Computed values

- ScO (space group R-3m), (11-20) surface, 9.8 Å film: hybrid DFT (HSE06) calculated band gap 0.0 eV
- tetragonal intermetallic Zr8Au (space group I4/mmm), (100) surface, film thickness 19.1 Å: BEEF-vdW density of states within about 0.2 eV of the Fermi level 1.331 states/eV per atom
- tetragonal lanthanum gold zinc germanide (LaAuZn2Ge) (space group I4mm), (100) surface, film thickness 4.2 Å: DFT (r2SCAN) work function 4.0 eV
- Ca2Ru2O7 (space group Imma), neutral Ca interstitial, 44-atom cell: DFT (r2SCAN) (remark: doubtful) largest shift of a host atom 0.494 Å